{"compound": "LaBiTe", "space_group": "P4/nmm, No. 129", "method": "r2SCAN+rVV10", "volume per atom [A^3/atom]": 32.6}
{"compound": "IrGeP", "space_group": "Pmn2_1, No. 31", "method": "r2SCAN", "volume per atom [A^3/atom]": 15.9}
{"compound": "WGeSi", "space_group": "P4/nmm, No. 129", "method": "PBEsol", "volume per atom [A^3/atom]": 14.8}
{"compound": "Y3GaTe6", "space_group": "Cmc2_1, No. 36", "method": "r2SCAN", "volume per atom [A^3/atom]": 32.7}